First-principles data

Interstitial Al at the perfect 60° dislocation in Si in Fd-3m (Burgers vector 1/2⟨110⟩, line along ⟨110⟩, glide plane (111), core structure: glide set, with a 5/7 ring and its core atoms paired along the line, one defect per 15.4 Å of line) was studied in dielectric-dependent r2SCAN hybrid on r2SCAN geometries (remark: the same calculation in r2SCAN missed its lab check), where its binding energy to the dislocation (positive if they attract, charge +1) equals 1.43 eV.

C-site Cl at the C-core 30° partial (Shockley type, basal plane) in carborundum in #186 (4H polytype, Burgers vector 1/3⟨1-100⟩, line along ⟨11-20⟩, glide plane (0001), core structure: glide set, with its core atoms paired along the line, one defect per 12.3 Å of line) was studied in r2SCAN meta-GGA (remark: this method missed its lab check in Si), where its binding energy to the dislocation (positive if they attract, Fermi level 0.44 eV above the valence band) equals 2.40 eV and its binding energy to the dislocation (positive if they attract, Fermi level 1.85 eV above the valence band) equals 4.53 eV.

Within dielectric-dependent r2SCAN hybrid on r2SCAN geometries, Ga_As at the Ga core of the perfect 60° dislocation in gallium(III) arsenide in #216 (Burgers vector 1/2⟨110⟩, line along ⟨110⟩, glide plane (111), core structure: glide set, with a 5/7 ring and a single period, one defect per 16.0 Å of line) (remark: the same calculation in r2SCAN missed its lab check in Si; includes the potential of a charged line, which depends on the cell) is found to have a binding energy to the dislocation (positive if they attract, Fermi level at mid-gap, charge -2 at the core and -1 in the bulk) of 1.15 eV.